Formula & Space group & System & Method & Result \\
\hline
YScCo4B4 & P4/mmm & - & r2SCAN meta-GGA & DOS within ~0.4 eV of E_F 0.388 states/eV per atom \\
W2GeSi3 & P2/m & point defect Si_Ge^×, 24 atoms/cell & revTPSS & DOS within ~0.4 eV of E_F 0.143 states/eV per atom \\
CaNi4PbSi2 & P-6m2 & - & DFT (PBEsol) & DOS within ~0.4 eV of E_F 0.589 states/eV per atom \\
Ti2CSn MAX phase & - & point defect Ge_Sn, biaxially strained by +1.6% in the ordered crystal's own (0001) plane, 1 out of 8 & optB86b-vdW & DOS within ~0.4 eV of E_F 0.498 states/eV per atom \\
SrPd2Ge2 & I4/mmm & point defect As_Ge, doped with 25% arsenic & DFT (PBEsol) & DOS within ~0.4 eV of E_F 0.532 states/eV per atom \\
L12 TaCo3 & - & point defect Zr_Ta, sublattice concentration 1/8 & DFT (PBEsol) & DOS within ~0.4 eV of E_F 1.111 states/eV per atom \\
NbMoS4 & Cm & point defect Bi_S (site 1 of 4), sublattice concentration 1/24 & r2SCAN+D3(BJ) & DOS within ~0.4 eV of E_F 0.373 states/eV per atom \\
Ti2TaMoC4 & Cm & - & DFT (PBEsol) & DOS within ~0.4 eV of E_F 0.355 states/eV per atom \\
HfTiSiGe & Pmmm & point defect Ga_Ge, doped with 12.5% gallium & DFT (PBE) & DOS within ~0.4 eV of E_F 0.583 states/eV per atom \\
ZrTa7C8 & I4/mmm & point defect V_C^× (site 3 of 4), 32 atoms/cell & DFT (PBEsol) & DOS within ~0.4 eV of E_F 0.328 states/eV per atom \\
β-MnO2 & - & point defect V_O^×, 24 atoms/cell & DFT-LDA & DOS within ~0.4 eV of E_F 0.419 states/eV per atom; near-E_F spin polarization -4.20 %; total magnetic moment per cell 0.164 μB; largest local magnetic moment (spin contribution) 2.809 μB \\
HfZrTi2Si8 & Cm & point defect As_Si (site 5 of 6), sublattice concentration 1/16 & DFT-LDA & DOS within ~0.4 eV of E_F 0.346 states/eV per atom \\